According to r2SCAN, tetragonal Ca3ScGa4 (P4/mmm, no. 123) has an interband ε2 (3 eV) of 10 and an interband ε2 (5 eV) of 5.7. At the r2SCAN level, tetragonal Ca2Pt3InSi4 (P-4m2, no. 115) shows an interband ε2 (0.5 eV) of 60, an interband ε2 (0.75 eV) of 34, an interband ε2 (1 eV) of 19, an interband ε2 (1.25 eV) of 16, an interband ε2 (1.5 eV) of 15 and an interband ε2 (2 eV) of 11. At the r2SCAN level, Pd8GaSn2 (Immm) shows an interband ε2 (0.5 eV) of 58, an interband ε2 (0.75 eV) of 38, an interband ε2 (1 eV) of 37, an interband ε2 (1.25 eV) of 35, an interband ε2 (1.5 eV) of 27 and an interband ε2 (2 eV) of 18. At the r2SCAN level, hexagonal NbPtCu (P-6m2, no. 187) shows an interband ε2 (3 eV) of 19 and an interband ε2 (5 eV) of 9.1. At the r2SCAN level, tetragonal Ag9Au2Sb (P4/mmm, no. 123) shows an interband ε2 (0.5 eV) of 120, an interband ε2 (0.75 eV) of 48, an interband ε2 (1 eV) of 37, an interband ε2 (1.25 eV) of 22, an interband ε2 (1.5 eV) of 11 and an interband ε2 (2 eV) of 5.4. According to r2SCAN, tetragonal Ni7ZnSb2As2 (I4/mmm, no. 139) has an interband ε2 (3 eV) of 12 and an interband ε2 (5 eV) of 6.7. According to r2SCAN+rVV10, monoclinic AgPbBr4 (P2_1/c, no. 14) has an interband ε2 (3 eV) of 0.59 and an interband ε2 (5 eV) of 6.5. According to r2SCAN, orthorhombic Y2ZnGa3 (Fmmm, no. 69) has an interband ε2 (3 eV) of 14 and an interband ε2 (5 eV) of 9.3. At the r2SCAN level, tetragonal V3RhIr2 (P4/mmm, no. 123) shows an interband ε2 (0.5 eV) of 41, an interband ε2 (0.75 eV) of 29, an interband ε2 (1 eV) of 26, an interband ε2 (1.25 eV) of 29, an interband ε2 (1.5 eV) of 36 and an interband ε2 (2 eV) of 38. At the r2SCAN level, PtGa2Al6 (Immm) shows an interband ε2 (0.5 eV) of 45, an interband ε2 (0.75 eV) of 24, an interband ε2 (1 eV) of 16, an interband ε2 (1.25 eV) of 18, an interband ε2 (1.5 eV) of 16 and an interband ε2 (2 eV) of 22. At the r2SCAN level, Zr4Cu2In5 (P2/m) shows an interband ε2 (3 eV) of 15 and an interband ε2 (5 eV) of 12. According to r2SCAN, Ba2Pd4In3Sn (P-4m2) has an interband ε2 (3 eV) of 6.1 and an interband ε2 (5 eV) of 4.6.